CaRh2P2 in I4/mmm, Au substituting for Rh, 1 in 10 by r2SCAN meta-GGA => electronic DOS in a window of about ±0.4 eV centered on the Fermi energy 0.470 states/eV per atom
SrRu2IrGa4 intermetallic in R-3m, No. 166 by r2SCAN meta-GGA => electronic DOS in a window of about ±0.4 eV centered on the Fermi energy 0.488 states/eV per atom
TiTaGe in P31m, neutral Ti vacancy, 27-atom cell by OFR2 => electronic DOS in a window of about ±0.4 eV centered on the Fermi energy 0.479 states/eV per atom
Ti3Ni13 in P-6m2, V substituting for Ti (site 1 of 2), 16.7% V by DFT-LDA => electronic DOS in a window of about ±0.4 eV centered on the Fermi energy 1.139 states/eV per atom, spin polarization near E_F -4.94 %, total spin moment per cell 1.135 μB, maximum spin magnetic moment on a single atom 0.149 μB
Hf8CN5 in Cm, No. 8 by HSE06 hybrid DFT => electronic DOS in a window of about ±0.4 eV centered on the Fermi energy 0.386 states/eV per atom
Zr4InSiC2 in P-6m2, No. 187, point defect V_Zr⁰ (site 2 of 2), 32-site supercell by HSE06 hybrid DFT => electronic DOS in a window of about ±0.4 eV centered on the Fermi energy 0.324 states/eV per atom
Ti3TaGe2Si6 in C222, No. 21 by HISS => electronic DOS in a window of about ±0.4 eV centered on the Fermi energy 0.201 states/eV per atom
Y5Ge3 (yttrium germanide) in P6_3/mcm, No. 193, point defect Sc_Y (8-fold site), 1-in-20 replacement by r2SCAN meta-GGA => electronic DOS in a window of about ±0.4 eV centered on the Fermi energy 0.542 states/eV per atom
CoIrF6 (cobalt iridium fluoride) in R-3, No. 148 by r2SCAN meta-GGA => electronic DOS in a window of about ±0.4 eV centered on the Fermi energy 0.523 states/eV per atom, spin polarization near E_F -75.43 %, maximum spin magnetic moment on a single atom 2.828 μB
Mg2MnRh3 intermetallic in P4/mmm, No. 123, point defect Cd_Mg, 1-in-8 replacement by N12 => electronic DOS in a window of about ±0.4 eV centered on the Fermi energy 0.807 states/eV per atom, total spin moment per cell 0.051 μB, maximum spin magnetic moment on a single atom 3.346 μB
Pd3Sn intermetallic in I4/mmm, No. 139, point defect H_i⁰, 32-site supercell by AM05 => electronic DOS in a window of about ±0.4 eV centered on the Fermi energy 0.391 states/eV per atom
TbRu3B2 in P6/mmm, O substituting for B, 16.7% O by MS-B86bl => electronic DOS in a window of about ±0.4 eV centered on the Fermi energy 0.786 states/eV per atom, spin polarization near E_F -24.85 %, total spin moment per cell 17.83 μB, maximum spin magnetic moment on a single atom 5.843 μB
ScAlGe in P4/nmm by DFT (PBEsol) => electronic DOS in a window of about ±0.4 eV centered on the Fermi energy 0.497 states/eV per atom
Ti2TaRu6Al3 intermetallic in P-3m1, No. 164, point defect V_Ru⁰ (next to 4 Al and 4 Ti), 36-site supercell by AM05 => electronic DOS in a window of about ±0.4 eV centered on the Fermi energy 0.609 states/eV per atom
Ag3GaBi3S8 (silver gallium bismuth sulfide) in R-3m, No. 166, point defect Ga_Ag⁰, 30-site supercell by HSE06 hybrid DFT => electronic DOS in a window of about ±0.4 eV centered on the Fermi energy 0.021 states/eV per atom
Zr3GeN in Cmcm, Hf substituting for Zr (14-fold site), 1 in 18 by DFT (PBEsol) => electronic DOS in a window of about ±0.4 eV centered on the Fermi energy 0.468 states/eV per atom
Ti4Co7Ge6 (titanium cobalt germanide) in Im-3m, No. 229 by HSE06 hybrid DFT => electronic DOS in a window of about ±0.4 eV centered on the Fermi energy 0.616 states/eV per atom
Sc4RuCo intermetallic in I422, No. 97, point defect Sc_Co⁰, 24-site supercell by BEEF-vdW => electronic DOS in a window of about ±0.4 eV centered on the Fermi energy 1.139 states/eV per atom
In2AlPAs2 in P-3m1, neutral P interstitial, 24-atom cell by r2SCAN meta-GGA => electronic DOS in a window of about ±0.4 eV centered on the Fermi energy 0.228 states/eV per atom
Hf5Ta2C7 (hafnium tantalum carbide) in P-1, No. 2, point defect V_C⁰ (next to 3 Hf and 3 Ta), 28-site supercell by r2SCAN+D3(BJ)-ATM => electronic DOS in a window of about ±0.4 eV centered on the Fermi energy 0.205 states/eV per atom
NbRu2RhAl2 intermetallic in P4mm, No. 99, point defect Ni_Ru (8-fold site), 1-in-8 replacement by HSE06 hybrid DFT => electronic DOS in a window of about ±0.4 eV centered on the Fermi energy 0.319 states/eV per atom
ZrCo5NiSi6 in Cmm2 by LAK (remark: doubtful: the run may have ended in a false, metastable or unconverged electronic or spin state) => electronic DOS in a window of about ±0.4 eV centered on the Fermi energy 0.580 states/eV per atom, spin polarization near E_F -19.77 %, maximum spin magnetic moment on a single atom 1.310 μB
L10 AuCu in P4/mmm, Ga substituting for Cu, 1 in 16 by r2SCAN meta-GGA => electronic DOS in a window of about ±0.4 eV centered on the Fermi energy 0.288 states/eV per atom
Mo3VS5Se3 in P3m1, No. 156, point defect Va_Mo⁰ (site 1 of 3), 36-site supercell by r2SCAN meta-GGA => electronic DOS in a window of about ±0.4 eV centered on the Fermi energy 0.264 states/eV per atom, spin polarization near E_F -15.96 %, total spin moment per cell 2.849 μB, maximum spin magnetic moment on a single atom 0.954 μB